Q: What does PET-MAD-S 1.6 (machine-learned potential) give for neutral V$_{Al}$ in tetragonal Al1 In2 Sc3 in P4/mmm, #123 (24-atom cell, μ$_{i}$ = μ$_{i}$(pure element))?
A: The defect formation enthalpy ΔH$_{f}$ is 2.00 eV.